crystal	symmetry	system	functional	result
TiNi6Ge (titanium nickel germanide)	P4/mmm, tetragonal	V_Ge[0] defect, 32 atoms per supercell	r2SCAN+rVV10	electronic DOS in a window of about ±0.4 eV centered on the Fermi energy 0.780 states/eV per atom
intermetallic CeIrIn5	P4/mmm, tetragonal	Sn_In defect (12-fold site), 1 of 20 replaced	HSE	electronic DOS in a window of about ±0.4 eV centered on the Fermi energy 0.317 states/eV per atom; spin polarization P close to the Fermi level -2.75 %; net spin magnetization integrated over the cell 3.776 μ_B; highest spin magnetic moment among all atomic sites 0.973 μ_B